{"formula": "MnAl₂O₄", "sg": "Imma", "case": "calculated at 600 K", "xc": "r²SCAN+U", "median phonon MFP for thermal transport [nm]": 26, "v_median of heat-carrying phonons [km s⁻¹]": 4.5, "median relaxation time τ of the heat carriers [ps]": 4.9}
{"formula": "Na3IrO4", "sg": "Cmmm", "case": "at 300 K", "xc": "r2SCAN", "κL [W/m·K]": 8.9, "kL (no isotope scattering) [W/m·K]": 8.9, "lattice thermal conductivity of a polycrystal with 100 nm grains [W/m·K]": 6.4, "lattice thermal diffusivity (D_lat) [mm²/s]": 3.1, "volumetric specific heat at constant volume [MJ/(m³ K)]": 2.85, "heat-capacity-weighted anharmonic linewidth (% of frequency)": 3.7}
{"formula": "MgIn₂SnO₆", "sg": "R3", "case": "calculated at 300 K", "xc": "r2SCAN", "third- to second-order force ratio F3/F2 in percent at classical thermal displacements": 16, "four-phonon percentage of the total scattering rate of heat-carrying phonons": 4, "100 × κC/(κP + κC)": 2}
{"formula": "Pb₃TiO₆", "sg": "Cmc2₁", "xc": "r²SCAN+rVV10", "energy above the convex hull [meV atom⁻¹]": 113, "atomisation energy per atom [eV per atom]": 4.90, "density [g/cm3]": 8.36, "formation energy per atom including spin-orbit coupling [eV per atom]": -1.677}